Computed values

## a-InGaZnO4, Ga atom (bonded to 4 O at 1.83 to 1.86 Å) (the higher in coupling of 2 such), melt-quench model no. 1, without defects
r²SCAN with semicore states results
remark: such values missed their lab check; a learned potential made the glass
⁷¹Ga quadrupolar coupling constant C_Q: 9.6 MHz

## a-Ga2O3, Ga atom (neighbours O at 1.79, 1.85, 1.90 and 1.93 Å; nearest metal Ga at 2.71 Å; 3.42 Å from the defect) at an O vacancy (charge +2; the missing O was bonded to 3 Ga; nearest metals Ga at 1.8 Å, Ga at 2.2 Å, Ga at 2.4 Å, Ga at 2.4 Å and Ga at 3.2 Å)
HSE06 on r²SCAN geometries results
remark: such values missed their lab check; a learned potential made the glass; includes a lasting rearrangement of the glass
⁷¹Ga quadrupolar coupling constant C_Q: 25.3 MHz
electric field gradient asymmetry parameter: 0.65